Compound; Space group; Case; Theory; Density of states within about 0.2 eV of the Fermi energy [states/eV per atom]
Ti2Ni2CuAl5; P4/mbm, No. 127; (1 0 0) slab, 8.7 Å thick film; DFT (PBEsol); 0.682